According to r²SCAN+SOC, Bi₃O₇Sb (space group C222₁, orthorhombic) has a SOC-induced valence-band spin splitting of 1 meV, a conduction-electron spin splitting of 12 meV and a spin-splitting strength α in the conduction band of 0.25 eV Å.